According to AM05, CdZn$_2$Te$_3$ (space group C222) (remark: doubtful: the gap is so narrow that the bands may be inverted) has a conduction-band effective mass of 0.05 m_0.
According to GLLB-SC, rocksalt LiF (pressurized to 20 GPa) has a conduction-band effective mass of 1.01 m_0.
At the PBEsol level, Pb$_2$HfSnO$_6$ (space group Pmm2) shows a conduction-band effective mass of 0.43 m_0.
According to r²SCAN, CaMnSe2 (space group I41/amd) has a conduction-band effective mass of 0.56 m_0.